Computed values

Crystal; Space group; Functional; Remark; ΔE_mix vs. C2/m Ba₂HgO₂Br₂ and C2/m Ba₂HgS₂Br₂ [meV atom⁻¹]
monoclinic Ba₂Br₂HgOS; Cm, no. 8; DFT-HSE06; doubtful: the cell and its end members may not have kept one structure; 44.65